{"compound": "amorphous Ga-Zn-O with Ga:Zn = 1:2", "system": "H atom (neighbours Ga at 1.62 Å (which has 3 O), Zn at 1.97 Å (3 O); nearest O at 2.76 and 2.85 Å) at an O vacancy holding one H (charge 0; as H on metal; the missing O was bonded to 1 Ga and 3 Zn; nearest metals Ga at 2.0 Å, Zn at 2.0 Å, Zn at 2.3 Å, Zn at 2.4 Å and Ga at 3.6 Å)", "method": "LAK on r2SCAN geometries", "remark": "a learned potential made the glass; this form is never the stable one in HSE06", "s-like net spin within the atom's PAW radius [electrons]": 0.010}
{"compound": "amorphous 2:1:1 indium-gallium-zinc oxide", "system": "In atom (neighbours O at 2.12, 2.15, 2.19, 2.21 and 2.38 Å; nearest metal In at 3.13 Å; 2.16 Å from the defect) at an O vacancy holding one H (charge 0; as H on metal; the missing O was bonded to 2 In and 1 Ga; nearest metals In at 1.7 Å, Ga at 2.0 Å, In at 2.2 Å, Zn at 3.8 Å and In at 3.9 Å)", "method": "HSE06 on r2SCAN geometries", "remark": "a learned potential made the glass; it may ionize in a larger cell; this form is never the stable one in HSE06", "s-like net spin within the atom's PAW radius [electrons]": 0.070, "p spin population ρ_p inside the atom's PAW sphere [electrons]": 0.045, "n_d↑ − n_d↓ in the atom's PAW sphere [electrons]": 0.009}
{"compound": "am-InGaZnO4", "system": "In atom (neighbours O at 2.09, 2.12, 2.14 and 2.20 Å; nearest metal Zn at 3.14 Å; 1.98 Å from the defect) at an O vacancy holding one H (charge 0; as H on metal; the missing O was bonded to 2 In and 1 Zn; nearest metals In at 2.0 Å, In at 2.0 Å, Zn at 2.2 Å, Ga at 2.9 Å and Ga at 3.0 Å)", "method": "r2SCAN meta-GGA", "remark": "a learned potential made the glass; it may ionize in a larger cell; this form is never the stable one in HSE06", "s-like net spin within the atom's PAW radius [electrons]": 0.045, "p spin population ρ_p inside the atom's PAW sphere [electrons]": 0.031, "n_d↑ − n_d↓ in the atom's PAW sphere [electrons]": 0.012}
{"compound": "amorphous In-Ga-Zn oxide (In:Ga:Zn = 1:1:4)", "system": "H atom (neighbours Zn at 1.71 Å (which has 3 O), Zn at 1.75 Å (3 O), In at 2.30 Å (2 O); nearest O at 2.82 and 2.95 Å) at an O vacancy holding one H (charge 0; as H on metal; the missing O was bonded to 1 In and 2 Zn; nearest metals Zn at 1.8 Å, Zn at 1.9 Å, In at 2.5 Å, Zn at 2.8 Å and In at 3.0 Å)", "method": "r2SCAN meta-GGA", "remark": "a learned potential made the glass; this form is never the stable one in HSE06", "s-like net spin within the atom's PAW radius [electrons]": 0.024}
{"compound": "amorphous In-Ga-O with In:Ga = 1:5", "system": "In atom (neighbours O at 2.06, 2.13 and 2.19 Å; nearest metal Ga at 3.12 Å; 2.06 Å from the defect) with the most spin in its sphere at an O vacancy (charge +1; the missing O was bonded to 1 In and 2 Ga; nearest metals In at 2.1 Å, Ga at 2.2 Å, Ga at 2.4 Å, Ga at 2.8 Å and Ga at 2.8 Å)", "method": "r2SCAN meta-GGA", "remark": "a learned potential made the glass; this form is never the stable one in HSE06", "s-like net spin within the atom's PAW radius [electrons]": 0.209, "p spin population ρ_p inside the atom's PAW sphere [electrons]": 0.081, "n_d↑ − n_d↓ in the atom's PAW sphere [electrons]": 0.004}
{"compound": "amorphous Ga-Zn-O with Ga:Zn = 1:5", "system": "Ga atom (neighbours O at 1.86, 1.91 and 1.93 Å; nearest metal Zn at 3.02 Å; 1.8 Å from the defect) with the most spin in its sphere at an O vacancy holding one H (charge 0; as H on metal; the missing O was bonded to 1 Ga and 2 Zn; nearest metals Ga at 1.8 Å, Zn at 1.9 Å, Zn at 1.9 Å, Zn at 3.2 Å and Zn at 3.3 Å)", "method": "HSE06 on r2SCAN geometries", "remark": "a learned potential made the glass; it may ionize in a larger cell; this form is never the stable one in HSE06", "s-like net spin within the atom's PAW radius [electrons]": 0.182, "p spin population ρ_p inside the atom's PAW sphere [electrons]": 0.111, "n_d↑ − n_d↓ in the atom's PAW sphere [electrons]": 0.002}